DFT results

The (110) surface of tetragonal WSi2 [I4/mmm] (20.4 Å film) was studied in r2SCAN+SOC (remark: doubtful: it includes the strain energy of another functional's geometry), where its surface energy equals 2.4 J/m².

Within PBEsol, a (110) slab of PbSnTe₂ [P4/mmm, tetragonal] (12.7 Å thick layer) is found to have a surface energy of 0.2 J/m².